## Ba2MgCdTe4 (Pmc21), temperature: 300, bands: hse06, carriers: electrons, doping: 19
r2SCAN's bands fitted to HSE06's (with spin-orbit coupling) results
band gap of the bands used, in HSE06 with spin-orbit coupling: 1.84 eV

## indium antimonate (I4_1md, no. 109), temperature: 300, bands: hse06, carriers: holes, doping: 19
r2SCAN's bands fitted to HSE06's (with spin-orbit coupling) results
band gap of the bands used, in HSE06 with spin-orbit coupling: 2.32 eV

## Ag2ZnSiS4 (Pc, no. 7), temperature: 300, bands: hse06, carriers: holes, doping: 19
r2SCAN's bands fitted to HSE06's (with spin-orbit coupling) results
band gap of the bands used, in HSE06 with spin-orbit coupling: 2.92 eV

## orthorhombic silicon diphosphide (Pbam, no. 55), temperature: 300, bands: hse06, carriers: holes, doping: 19
r2SCAN's bands fitted to HSE06's (with spin-orbit coupling) results
band gap of the bands used, in HSE06 with spin-orbit coupling: 2.03 eV

## Li2CoRhS4 (P-3m1, no. 164), temperature: 300, bands: hse06, carriers: holes, doping: 19
r2SCAN's bands fitted to HSE06's (with spin-orbit coupling) results
band gap of the bands used, in HSE06 with spin-orbit coupling: 1.74 eV

## SnSe2 (Pmc21), temperature: 300, bands: hse06, carriers: electrons, doping: 19
r2SCAN's bands fitted to HSE06's (with spin-orbit coupling) results
band gap of the bands used, in HSE06 with spin-orbit coupling: 1.37 eV

## InTiTaO6 (Pc, no. 7)
r2SCAN's bands fitted to HSE06's (with spin-orbit coupling) results
band gap of the bands used, in HSE06 with spin-orbit coupling: 4.87 eV

## Pd2BrCl3 (P1, no. 1), temperature: 300, bands: hse06, carriers: holes, doping: 19
r2SCAN's bands fitted to HSE06's (with spin-orbit coupling) results
band gap of the bands used, in HSE06 with spin-orbit coupling: 1.86 eV

## lanthanum oxytelluride (I4/mmm, no. 139), temperature: 300, bands: hse06, carriers: holes, doping: 19
r2SCAN's bands fitted to HSE06's (with spin-orbit coupling) results
band gap of the bands used, in HSE06 with spin-orbit coupling: 2.58 eV